Computed values

At the DFT (PBEsol) level, tetragonal RhY2H2 in I4/mmm shows a formation energy per atom of -0.75 eV/atom.
At the DFT (r2SCAN) level, NaCl-type GaTe shows a formation energy per atom of -0.21 eV/atom. When GaTe (C2/m) is measured, the formation enthalpy is -78.8 kJ/mol (298 K, calorimetry).
At the r2SCAN+U level, trigonal VLi5O2F4 in P31m shows a formation energy per atom of -2.90 eV/atom.
At the DFT (r2SCAN) level, tetragonal NiHf2 in I4/mcm shows a formation energy per atom of -0.32 eV/atom.
According to r2SCAN+rVV10, damaraite (Pb3O3HCl) has a formation energy per atom of -1.31 eV/atom.
According to DFT (PBEsol), langasite-type NbGa3Ba3Si2O14 has a formation energy per atom of -2.69 eV/atom.
At the DFT (r2SCAN) level, Sc3Ru2In in P4/mmm shows a formation energy per atom of -0.64 eV/atom.
According to r2SCAN+rVV10, TeBr2Cl2 in C2/c has a formation energy per atom of -0.59 eV/atom.